Calculations on a (100)-oriented surface of Ag₄Al₇ (No. 12) (9.1 Å thick) with PET-OMAD-S (machine-learned potential) yield a specific surface energy of 1.00 J m⁻².
Calculations on FeRuPd₆Ni₄ (No. 12) with PBEsol (remark: doubtful: it relaxed to a cell whose proportions differ from the given one's by over 8%) yield a ΔE_mix vs. Cmmm FePd₃Ni₂ and Cmmm RuPd₃Ni₂ of -0.119 meV/atom, a Poisson's ratio (Voigt–Reuss–Hill average) of 0.314, a longitudinal acoustic velocity (polycrystalline average) of 5.390 km/s, a transverse sound velocity vt of the polycrystalline aggregate of 2.806 km/s and a θD^el of 397.5 K.
Calculations on a Nb_Mo center in Chevrel-phase Mo₃S₄ (substitution level 1/12) with r²SCAN yield a substitutional energy of -0.76 eV.
With PBEsol, we obtain for Ag₃Br₂Cl₃ (No. 8) a N(E) within ~0.4 eV of EF of 0.400 states/eV per atom and a ΔE_mix vs. C2/m Ag₃Cl₅ and C2/m Ag₃Br₅ of -0.051 meV/atom.
With r²SCAN, we obtain for a (11-20)-oriented surface of TiSi₂C₃ (No. 156) (6.3 Å thick) an EA of 3.79 eV.
Calculations on a (110)-oriented surface of Ta₃Ni₂ (No. 139) (8.9 Å thick) with HSE06 yield a calculated band gap of 0.00 eV.
Calculations on W₃NbMo₂Pt₂ (No. 24) with PBEsol (remark: doubtful) yield a ΔE_mix vs. P-4m2 W₃Mo₃Pt₂ and P-4m2 W₃Nb₃Pt₂ of 1.234 meV/atom.
Calculations on Hf4Ru3Ir (I4/mmm) with PBEsol yield a mean atomic volume of 16.6 Å³/atom.
With PBEsol, we obtain for a Cu_Cr center in L12-ordered CrPt₃ (substitution level 1/8) (remark: doubtful) a substitutional energy of 0.42 eV.
With r²SCAN, we obtain for Hf₂FeN₂ (No. 139) a mean atomic volume of 11.7 Å³/atom.
Calculations on a Va_Sc⁰ center in ScCu₅ (No. 216) (48-atom supercell) with HSE06 yield a N(E) within ~0.4 eV of EF of 0.420 states/eV per atom.
Calculations on a Nᵢ⁰ center in TaW₂ (No. 139) (27-atom simulation cell, W-rich chemical potentials) with r²SCAN yield a formation enthalpy of -1.24 eV.
With MS0, we obtain for a Va_Au⁰ center in LaAuN (No. 129) (24 atoms per supercell, pure elements as reference) (remark: doubtful: it includes the strain energy of another functional's geometry) a formation enthalpy of 0.56 eV.
Calculations on holmium(III) arsenate (No. 141) with PBEsol+SOC yield a magnetization M of 0.65 μB per atom.
With HSE06, we obtain for a Se_Te center (next to 6 Ge) in ordered Sn₀.₂₅Ge₀.₇₅S₀.₂₅Te₀.₇₅ (No. 6) (substitution level 1/12) a calculated largest gap near EF of 0.231 eV and a calculated gap between the highest occupied and lowest unoccupied levels of 0.231 eV.
Calculations on a (10-10)-oriented surface of MgZrSb₂ (No. 164) (10.6 Å thick) with LDA yield a vacuum work function of 4.74 eV.
Calculations on a (010)-oriented surface of FeCo₃Pd₃ (No. 44) (3.5 Å thick) with r²SCAN yield a N(E) within ~0.2 eV of EF of 0.694 states/eV per atom, a spin polarization near the Fermi level of -50.29 % and a maximum spin magnetic moment on a single atom of 3.292 μ_B.
With PBEsol, we obtain for a Va_Ca⁰ center in CaCuPtGe₂ (No. 119) (25-atom supercell) a N(E) within ~0.4 eV of EF of 0.430 states/eV per atom.
Calculations on a Pb_Ga center (10-fold site) in ScPdGa₄ (No. 11) (substitution level 1/16) with HSE06 yield a substitutional energy of 0.94 eV.
With PBEsol, we obtain for a (110)-oriented surface of MgScZr₂ (No. 99) (4.5 Å thick) a N(E) within ~0.2 eV of EF of 1.433 states/eV per atom.
Calculations on a Te_As center (site 2 of 4) in Al₃B₃As₄Sb₂ (No. 156) (substitution level 1/12) with TPSS (remark: doubtful: it includes the strain energy of another functional's geometry) yield a substitutional energy of 0.71 eV.
Calculations on a (110)-oriented surface of ordered LaP₀.₂Sb₀.₈ (No. 139) (12.7 Å thick) with PBEsol yield a specific surface energy of 0.55 J m⁻².
Calculations on Ta substituting for Hf (6-fold site) in Hf3Ge2 (P4/mbm) (16.7% Ta) with PBEsol yield a N(E) within ~0.4 eV of EF of 0.577 states/eV per atom.
Calculations on the (10-10) surface of MnGe (P6/mmm) (7.2 Å film) with HISS yield a magnetization M of 1.91 μB per atom.
Calculations on the (11-20) surface of Y2RhZn6 (P-3m1) (5.6 Å film) with LDA yield a vacuum work function of 3.74 eV.
Calculations on a (010)-oriented surface of zinc telluride (No. 59) (6.6 Å thick) with HSE06 yield a specific surface energy of 0.16 J m⁻². In the lab, ZnTe (F-43m) shows a surface energy of 0.56 J/m² ((110) face, fracture energy, fracture experiments).
With r²SCAN+SOC, we obtain for a Hf_Ti center in TiCoNi₂Al₄ (No. 123) (substitution level 1/4) a N(E) within ~0.4 eV of EF of 0.523 states/eV per atom.
With PBEsol, we obtain for a (100)-oriented surface of Ag₂GaBO₄ (No. 82) (7.3 Å thick) an E_vac − E_VBM of 5.60 eV.
With PBEsol, we obtain for a Nb_Al center (site 1 of 2) in D022 tantalum trialuminide (substitution level 1/27) a N(E) within ~0.4 eV of EF of 0.283 states/eV per atom.
Calculations on Sr₂Pd₅P₂ (No. 123) with HSE06 yield a N(E) within ~0.4 eV of EF of 0.288 states/eV per atom.
Calculations on ordered Hf₀.₅Ti₀.₅N (No. 166) with PBEsol yield a N(E) within ~0.2 eV of EF of 0.386 states/eV per atom and a ⟨vF⟩ of 6.709 10⁵ m/s.
With HSE06, we obtain for Bi substituting for Sn (site 3 of 4) in Sn4Ge11Si (P3m1) (1 in 12) a N(E) within ~0.4 eV of EF of 0.152 states/eV per atom.